We ran v2-sregTM on Sb on the Sn site (next to 1 Ge and 3 Sn) in Sn₂GeSi (P6₃mc) (1 of 16 replaced) and found that its N(E) within ~0.4 eV of E_F is 0.251 states/eV per atom.
We ran r2SCAN on K₂MnCl₄Br₂ (I4/mmm) and found that its maximum spin magnetic moment on a single atom is 3.063 μ_B.
We ran AM05 on a neutral As vacancy (5-fold site) in Hf₂GeAs₃ (P4̄m2) (24-atom simulation cell) and found that its N(E) within ~0.4 eV of E_F is 0.325 states/eV per atom.
When a 2D slab of ThOHCl (R3̄m) (2 layers thick) is calculated with TM, the theoretical minimum direct energy gap is 4.089 eV.
When In on the Ta site in 211 MAX phase Ta₂AlC (1 of 16 replaced) is calculated with vdW-DF3-opt1, the N(E) within ~0.4 eV of E_F is 0.309 states/eV per atom.
When Nb on the vanadium site in V₂W₃N₅ (P6̄m2) (1 of 8 replaced) is calculated with r2SCAN+D3(BJ) (remark: doubtful: the cells may differ in a second way, such as a distortion that only some of them made, so their differences needn't come from the stated change), the N(E) within ~0.4 eV of E_F is 0.352 states/eV per atom.
We ran r2SCAN on H substituting for C (site 1 of 3) in Hf3Zr2C3N2 (Cm) (1 in 9) (remark: doubtful) and found that its substitution energy E_sub is 1.85 eV.
When SnGeSi₁₄C₄ (Pm) is calculated with GFN1-xTB (tight binding) (remark: doubtful: this method may have relaxed the cell to another structure than the given one), the volume per atom is 18.1 Å3/atom.
When Ga₄Al₃In₃P₄Sb₆ (Cm) is calculated with r2SCAN, the Al–neighbour distance averaged over the 4 closest atoms is 2.563 Å and the In–neighbour distance averaged over the 4 closest atoms is 2.705 Å.
We ran MACE-MPA-0 (machine-learned potential) on the rhombohedral Ni₃Se₂(101̄0) surface (10.3-Å-thick slab) and found that its surface energy is 0.83 J/m^2.
When CrCuAl (P4/nmm) is calculated with PBEsol+DMFT, the theoretical energy gap is 0.00 eV.
We ran PET-MAD-S 1.6 (machine-learned potential) on ScIrGa₂ (Cmcm) (remark: without LO-TO splitting) and found that its top zone-centre optical mode is 234 1/cm.
When TiW₂AgAl₅ (Fmm2) is calculated with PBEsol, the volume per atom is 15.4 Å3/atom.
We ran PET-OMAD-S (machine-learned potential) on the CaAg₂In(110) surface (Fm3̄m) (7.3-Å-thick slab) and found that its surface energy is 0.71 J/m^2.
We ran PBEsol on a neutral Ge vacancy (next to 1 Si and 3 Sn) in Si₃Ge₂Sn (Pm) (24-atom supercell, referenced to the pure elements) and found that its formation energy E_f is 1.18 eV.
We ran DD-RSH-CAM on a neutral Al vacancy in In₃AlN₄ (Pmm2) (32-atom simulation cell) and found that its theoretical widest band gap in the vicinity of the Fermi level is 0.524 eV, its theoretical energy gap between occupied and unoccupied states is 0.524 eV, its total magnetization of the cell is 3 μ_B and its maximum spin magnetic moment on a single atom is 0.630 μ_B.
We ran HSE06 on Cd₂Hg₃STe₄ (Cm) and found that its theoretical minimum direct energy gap is 0.378 eV.
When W on the Zr site (site 3 of 5) in ScZr₁₂Zn₃ (P4/mmm) (1 of 24 replaced) is calculated with PBEsol, the N(E) within ~0.4 eV of E_F is 1.058 states/eV per atom.
We ran r2SCAN on Co on the Ru site in La₃Ru (Pnma) (1 of 8 replaced) and found that its N(E) within ~0.4 eV of E_F is 1.058 states/eV per atom.
When the (11-20) surface of Y3Se2 (R-3m) (7.8 Å film) is calculated with PBEsol, the surface energy is 1.05 J/m^2.
When Fe₂Ru₃Co₄Ni (Pm) is calculated with MACE-MPA-0 (machine-learned potential) (remark: doubtful: the cell and its end members may not have kept one structure), the enthalpy of mixing ΔH_mix from the P4/m end members Fe₅Co₄Ni and Ru₅Co₄Ni is 56.73 meV/atom.
We ran PBEsol on Y₃Au₂Ge₄ (C2/m) and found that its N(E) within ~0.2 eV of E_F is 0.362 states/eV per atom.
When the Sc₅SeS₅(010) surface (P1̄) (10.9-Å-thick slab) is calculated with OFR2, the N(E) within ~0.2 eV of E_F is 0.430 states/eV per atom.
When a neutral Zr-on-Hf antisite in Hf2ZrTiSi8 (C222) (24-atom cell, from the pure elements) is calculated with LDA (remark: doubtful: it includes the strain energy of another functional's geometry), the formation energy E_f is -0.17 eV.
We ran HSEsol on the InBN₂(110) surface (I4̄2d) (7.9-Å-thick slab) and found that its theoretical minimum direct energy gap is 2.079 eV.
When the Mg₅HfAu₆(100) surface (C2/m) (7.0-Å-thick slab) is calculated with r2SCAN, the average distance from each atom to its closest neighbor is 2.806 Å, the film thickness (nucleus to nucleus) is 4.740 Å and the shortest interatomic distance d_min is 2.755 Å.
When Al5GaS6 (Cm) is calculated with PET-OMAD-S+D3(BJ) (machine-learned potential), the bulk modulus K is 33 GPa.
We ran SevenNet-l3i5 (machine-learned potential) on LaBiO2Se (P21/m) and found that its modulus of rigidity (Hill average) is 23.80 GPa, its VRH Young's modulus is 64.07 GPa, its Poisson's ratio (Voigt–Reuss–Hill average) is 0.346, its speed of sound (longitudinal, polycrystalline) is 3.774 km/s, its speed of sound (shear waves, polycrystal) is 1.831 km/s and its elastic Debye temperature θ_D is 220.4 K.
When Ti₃Si₅C₈ (P3m1) is calculated with PBEsol, the E_f is -0.13 eV atom⁻¹.
When the (110) surface of Sc5RhAu4 (P4/mmm) (7.0 Å film) is calculated with r2SCAN, the N(E) within ~0.2 eV of E_F is 0.770 states/eV per atom.
When YLu₃Cu₄C₄ (I4̄2m) is calculated with PBEsol, the theoretical energy gap is 0.00 eV.
We ran PBEsol on the (010) surface of Hf2NbAl (Cmcm) (14.8 Å film) and found that its surface energy is 2.20 J/m^2.